Computed values

We ran PBEsol on Y3AlF12 [Im-3m] and found that its mean atomic volume is 18.2 A^3/atom.
We ran MACE-MPA-0 (machine-learned potential) on Ga4PAs2Sb [Pm] and found that its mean atomic volume is 24.4 A^3/atom.